## Mg_Mo at the (112)[1-10] symmetric tilt grain boundary in C11b MoSi2, one solute atom per 0.82 nm²
RPBE results
remark: not checked against measurements
energy of the solute at its most stable segregation site minus that on a substitutional site in bulk MoSi2: -1.31 eV